We ran LAK on r2SCAN geometries on an In atom (bonded to 4 O; 3.35 Å from the defect) at interstitial H (charge -1; as a hydroxyl; nearest metals In at 2.4 Å, Ga at 2.6 Å, In at 2.6 Å, In at 2.7 Å and In at 2.8 Å) in a-InGaO (In:Ga = 3:1) (remark: such values missed their lab check, which had only other elements; a learned potential made the glass; it may ionize in a larger cell; metals trap two of the electrons, and in HSE06 such forms are almost never as stable as charge +1) and found that its ¹¹⁵In NQCC (C_Q) is 202 MHz.
We ran LAK on r2SCAN geometries on an In atom (bonded to 6 O; 3.18 Å from the defect) at an O vacancy with one H 3.9 Å away (charge -1; as H on metal; the missing O was bonded to 1 In and 3 Zn; the metals nearest to the vacant site are Zn at 1.5 Å, Zn at 1.7 Å, Zn at 1.8 Å, Zn at 2.6 Å and Zn at 2.9 Å) in a-InZnO (In:Zn = 1:3) (remark: such values missed their lab check, which had only other elements; a learned potential made the glass; metals trap two of the electrons, and in HSE06 such forms are almost never as stable as charge +1) and found that its ¹¹⁵In NQCC (C_Q) is -119 MHz.
We ran HSE06 on r2SCAN geometries on an In atom (bonded to 6 O at 2.06 to 2.29 Å) in a-InGaO (In:Ga = 1:1) (defect-free, quenched sample 7) (remark: such values missed their lab check, which had only other elements; a learned potential made the glass) and found that its ¹¹⁵In NQCC (C_Q) is 75 MHz.
When an In atom (bonded to 5 O; 3.66 Å from the defect) at an O vacancy holding two H (charge 0; as two H on metals; the missing O was bonded to 3 In and 1 Zn; nearest metals In at 2.1 Å, In at 2.1 Å, Zn at 2.3 Å, In at 2.5 Å and Zn at 2.9 Å) in a-InGaZnO (In:Ga:Zn = 3:1:1) is calculated with LAK on r2SCAN geometries (remark: such values missed their lab check, which had only other elements; a learned potential made the glass), the ¹¹⁵In NQCC (C_Q) is 197 MHz.
When an In atom (with a share of the trapped electrons; neighbours O at 2.17, 2.23, 2.31 and 2.34 Å; nearest metal Ga at 2.76 Å; 1.94 Å from the defect) at an O vacancy holding one H (charge -1; as H on metal; the missing O was bonded to 1 In and 2 Ga; nearest metals Ga at 1.7 Å, Ga at 1.9 Å, In at 1.9 Å, In at 3.2 Å and In at 3.3 Å) in a-InGaO (In:Ga = 2:1) is calculated with LAK on r2SCAN geometries (remark: such values missed their lab check, which had only other elements; a learned potential made the glass; it may ionize in a larger cell; metals trap two of the electrons, and in HSE06 such forms are almost never as stable as charge +1; the sign means little, as η is near 1), the ¹¹⁵In NQCC (C_Q) is -231 MHz and the asymmetry parameter η of the electric field gradient tensor is 0.87.
We ran LAK on r2SCAN geometries on an In atom (bonded to 5 O; 3.91 Å from the defect) at interstitial H (charge -1; as a hydroxyl; nearest metals Zn at 2.2 Å, In at 2.3 Å, In at 2.6 Å, In at 2.8 Å and In at 3.4 Å) in a-InZnO (In:Zn = 5:1) (remark: such values missed their lab check, which had only other elements; a learned potential made the glass; it may ionize in a larger cell; metals trap two of the electrons, and in HSE06 such forms are almost never as stable as charge +1) and found that its ¹¹⁵In NQCC (C_Q) is -133 MHz.
When an In atom (bonded to 5 O at 2.04 to 2.47 Å) in a-InZnO (In:Zn = 1:2) (defect-free, quenched sample 4) is calculated with HSE06 on r2SCAN geometries (remark: such values missed their lab check, which had only other elements; a learned potential made the glass), the ¹¹⁵In NQCC (C_Q) is 197 MHz.
We ran LAK on r2SCAN geometries on an In atom (bonded to 5 O; to 6 O without the defect; 3.82 Å from the defect) at interstitial H (charge +1; as a hydroxyl; nearest metals Zn at 2.5 Å, In at 2.8 Å, In at 2.9 Å, In at 3.0 Å and In at 3.0 Å) in a-InGaZnO (In:Ga:Zn = 10:1:1) (remark: such values missed their lab check, which had only other elements; a learned potential made the glass; the structure isn't a minimum in HSE06; includes a lasting rearrangement of the glass; the sign means little, as η is near 1) and found that its ¹¹⁵In NQCC (C_Q) is -265 MHz.
When an In atom (bonded to 5 O at 2.07 to 2.26 Å) in a-InGaO (In:Ga = 1:5) (defect-free, quenched sample 8) is calculated with HSE06 on r2SCAN geometries (remark: such values missed their lab check, which had only other elements; a learned potential made the glass), the ¹¹⁵In NQCC (C_Q) is 205 MHz.
We ran HSE06 on r2SCAN geometries on an In atom (bonded to 6 O at 2.06 to 2.39 Å) in a-InGaZnO (In:Ga:Zn = 4:1:1) (defect-free, quenched sample 7) (remark: such values missed their lab check, which had only other elements; a learned potential made the glass; the sign means little, as η is near 1) and found that its ¹¹⁵In NQCC (C_Q) is 146 MHz.
When an In atom (bonded to 6 O; 4.00 Å from the defect) at an O vacancy (charge 0; the missing O was bonded to 3 In and 1 Ga; nearest metals In at 1.7 Å, Ga at 2.1 Å, In at 2.3 Å, In at 2.4 Å and Ga at 3.0 Å) in a-InGaO (In:Ga = 1:2) is calculated with HSE06 on r2SCAN geometries (remark: such values missed their lab check, which had only other elements; a learned potential made the glass), the ¹¹⁵In NQCC (C_Q) is -355 MHz.
We ran HSE06 on r2SCAN geometries on an In atom (with a share of the trapped electrons; neighbours O at 2.16, 2.22, 2.22 and 2.29 Å; nearest metal Zn at 3.01 Å; 1.89 Å from the defect) at an O vacancy (charge 0; the missing O was bonded to 3 In and 1 Zn; nearest metals In at 1.9 Å, Zn at 1.9 Å, In at 2.1 Å, In at 3.2 Å and Zn at 3.5 Å) in a-InGaZnO (In:Ga:Zn = 3:2:1) (remark: such values missed their lab check, which had only other elements; a learned potential made the glass; it may ionize in a larger cell) and found that its ¹¹⁵In NQCC (C_Q) is 100 MHz and its asymmetry parameter η of the electric field gradient tensor is 0.10.
We ran r2SCAN meta-GGA on an In atom (bonded to 5 O; 2.28 Å from the defect) at an O vacancy (charge +2; the missing O was bonded to 4 In and 1 Zn; nearest metals In at 2.3 Å, In at 2.3 Å, Zn at 2.4 Å, In at 2.4 Å and In at 2.5 Å) in amorphous In-Zn oxide (In:Zn = 2:1) (remark: such values missed their lab check, which had only other elements; a learned potential made the glass) and found that its ¹¹⁵In NQCC (C_Q) is 119 MHz and its asymmetry parameter η of the electric field gradient tensor is 0.82.
We ran LAK on r2SCAN geometries on an In atom (bonded to 5 O; to 6 O without the defect; 2.66 Å from the defect) at an O vacancy (charge 0; the missing O was bonded to 2 In, 1 Ga and 1 Zn; nearest metals Zn at 1.5 Å, Ga at 1.6 Å, In at 2.7 Å, In at 2.7 Å and Zn at 3.2 Å) in a-InGaZnO (In:Ga:Zn = 2:1:2) (remark: such values missed their lab check, which had only other elements; a learned potential made the glass) and found that its ¹¹⁵In NQCC (C_Q) is -328 MHz.
When an In atom (bonded to 6 O at 2.10 to 2.58 Å) in amorphous In-Ga-Zn oxide (In:Ga:Zn = 2:1:3) (defect-free, quenched sample 6) is calculated with HSE06 on r2SCAN geometries (remark: such values missed their lab check, which had only other elements; a learned potential made the glass), the ¹¹⁵In NQCC (C_Q) is 190 MHz.
We ran r2SCAN meta-GGA on an In atom (bonded to 5 O at 2.06 to 2.65 Å) in a-InGaZnO (In:Ga:Zn = 5:1:6) (defect-free, quenched sample 5) (remark: such values missed their lab check, which had only other elements; a learned potential made the glass) and found that its ¹¹⁵In NQCC (C_Q) is 292 MHz and its asymmetry parameter η of the electric field gradient tensor is 0.46.
When an In atom (bonded to 5 O; 3.69 Å from the defect) at an O vacancy holding two H (charge 0; as two H on metals; the missing O was bonded to 3 Ga; nearest metals Ga at 2.1 Å, Ga at 2.3 Å, Ga at 2.9 Å, Zn at 3.0 Å and Ga at 3.2 Å) in a-InGaZnO (In:Ga:Zn = 1:4:1) is calculated with HSE06 on r2SCAN geometries (remark: such values missed their lab check, which had only other elements; a learned potential made the glass; includes a lasting rearrangement of the glass), the ¹¹⁵In NQCC (C_Q) is -211 MHz.
When an In atom (bonded to 6 O; 3.75 Å from the defect) at interstitial H (charge +1; as a hydroxyl; nearest metals In at 2.6 Å, In at 2.7 Å, In at 2.8 Å, In at 2.9 Å and Ga at 3.1 Å) in a-InGaZnO (In:Ga:Zn = 4:2:3) is calculated with LAK on r2SCAN geometries (remark: such values missed their lab check, which had only other elements; a learned potential made the glass), the ¹¹⁵In NQCC (C_Q) is 218 MHz.
We ran LAK on r2SCAN geometries on an In atom (bonded to 6 O; 2.94 Å from the defect) at interstitial H (charge -1; as a hydroxyl; nearest metals In at 2.5 Å, In at 2.6 Å, In at 2.8 Å, In at 2.9 Å and In at 3.3 Å) in In2O3 with an amorphous structure (remark: such values missed their lab check, which had only other elements; a learned potential made the glass; it may ionize in a larger cell; metals trap two of the electrons, and in HSE06 such forms are almost never as stable as charge +1; the sign means little, as η is near 1) and found that its ¹¹⁵In NQCC (C_Q) is 187 MHz.
We ran r2SCAN meta-GGA on an In atom (bonded to 5 O at 2.06 to 2.30 Å) in a-InGaZnO (In:Ga:Zn = 1:2:1) (defect-free, quenched sample 7) (remark: such values missed their lab check, which had only other elements; a learned potential made the glass) and found that its ¹¹⁵In NQCC (C_Q) is 233 MHz and its asymmetry parameter η of the electric field gradient tensor is 0.27.
We ran HSE06 on r2SCAN geometries on an In atom (bonded to 5 O; to 4 O without the defect; 2.88 Å from the defect) at interstitial H (charge +1; as a hydroxyl; nearest metals Zn at 2.4 Å, Zn at 2.4 Å, Zn at 2.5 Å, In at 2.7 Å and Zn at 2.7 Å) in a-InZnO (In:Zn = 1:5) (remark: such values missed their lab check, which had only other elements; a learned potential made the glass) and found that its ¹¹⁵In NQCC (C_Q) is -297 MHz.
We ran HSE06 on r2SCAN geometries on an In atom (with a share of the trapped electrons; neighbours O at 2.18, 2.25, 2.26, 2.36 and 2.43 Å; nearest metal Zn at 2.84 Å; 1.83 Å from the defect) at an O vacancy (charge 0; the missing O was bonded to 1 In and 2 Zn; nearest metals Zn at 1.7 Å, Zn at 1.8 Å, In at 1.8 Å, In at 3.2 Å and Ga at 3.5 Å) in a-InGaZnO (In:Ga:Zn = 3:1:2) (remark: such values missed their lab check, which had only other elements; a learned potential made the glass) and found that its ¹¹⁵In NQCC (C_Q) is -298 MHz and its asymmetry parameter η of the electric field gradient tensor is 0.08.
When an In atom (neighbours O at 2.13, 2.14, 2.15, 2.19, 2.25 and 2.41 Å; nearest metal Ga at 3.15 Å; 2.79 Å from the defect) at interstitial H (charge +1; as a hydroxyl; nearest metals Ga at 2.5 Å, In at 2.6 Å, Zn at 2.7 Å, In at 2.8 Å and Ga at 2.8 Å) in a-InGaZnO (In:Ga:Zn = 2:3:1) is calculated with r2SCAN meta-GGA (remark: such values missed their lab check, which had only other elements; a learned potential made the glass), the ¹¹⁵In NQCC (C_Q) is -121 MHz and the asymmetry parameter η of the electric field gradient tensor is 0.83.
We ran HSE06 on r2SCAN geometries on an In atom (bonded to 7 O; 2.95 Å from the defect) at interstitial H (charge -1; as a hydroxyl; nearest metals Ga at 2.2 Å, Zn at 2.3 Å, In at 2.4 Å, In at 3.0 Å and In at 3.0 Å) in a-InGaZnO (In:Ga:Zn = 2:1:1) (remark: such values missed their lab check, which had only other elements; a learned potential made the glass; it may ionize in a larger cell; metals trap two of the electrons, and in HSE06 such forms are almost never as stable as charge +1) and found that its ¹¹⁵In NQCC (C_Q) is -339 MHz.
When an In atom (neighbours O at 2.06, 2.11, 2.24, 2.26 and 2.44 Å; H at 1.86 Å; nearest metal Zn at 3.13 Å; 1.86 Å from the defect) at an O vacancy holding two H (charge +2; as one H on metal and a hydroxyl; the missing O was bonded to 2 In and 2 Zn; nearest metals In at 1.9 Å, Zn at 2.1 Å, Zn at 2.2 Å, In at 2.6 Å and Zn at 3.7 Å) in a-InGaZnO (In:Ga:Zn = 5:1:3) is calculated with HSE06 on r2SCAN geometries (remark: such values missed their lab check, which had only other elements; a learned potential made the glass), the ¹¹⁵In NQCC (C_Q) is 298 MHz and the asymmetry parameter η of the electric field gradient tensor is 0.85.
We ran HSE06 on r2SCAN geometries on an In atom (bonded to 6 O; 2.90 Å from the defect) at interstitial H (charge -1; as a hydroxyl; nearest metals In at 2.5 Å, In at 2.5 Å, In at 2.7 Å, Zn at 2.8 Å and In at 2.9 Å) in a-InZnO (In:Zn = 1:1) (remark: such values missed their lab check, which had only other elements; a learned potential made the glass; it may ionize in a larger cell; metals trap two of the electrons, and in HSE06 such forms are almost never as stable as charge +1) and found that its ¹¹⁵In NQCC (C_Q) is 194 MHz.